First-principles data

HSE06+D3(BJ) gives trigonal TaMoCSe2 (space group P3m1) an elastic constant C33 of 116.6 GPa, an elastic constant C44 of 49.13 GPa and a Poisson's ratio (Hill average) of 0.214.

GGA-PBEsol gives NaNbS2 (space group P63/mmc) an elastic constant C33 of 143.8 GPa, an elastic constant C44 of 43.90 GPa, a Poisson's ratio (Hill average) of 0.237, a longitudinal speed of sound in a polycrystal of 5.992 km/s, a transverse speed of sound in a polycrystal of 3.518 km/s and an elastic Debye temperature of 447.4 K.

GGA-PBEsol predicts that rhombohedral Sc2NiZn3 (space group R-3m) has an elastic constant C33 of 193.2 GPa, an elastic constant C44 of 62.05 GPa, a Drude plasma energy (mean over directions) of 4.408 eV, a Drude plasma energy (in the basal plane) of 4.478 eV, a Drude plasma energy (along c) of 4.263 eV and a resistivity times mean free path, ρλ (mean over directions) of 10.81 10⁻¹⁶ Ω m².

HSE06 hybrid DFT predicts that trigonal TiV2SiC4 (space group P3m1) has an elastic constant C33 of 342.9 GPa, an elastic constant C44 of 61.29 GPa, a Poisson's ratio (Hill average) of 0.331, a longitudinal speed of sound in a polycrystal of 8.792 km/s, a transverse speed of sound in a polycrystal of 4.423 km/s and an elastic Debye temperature of 657.0 K.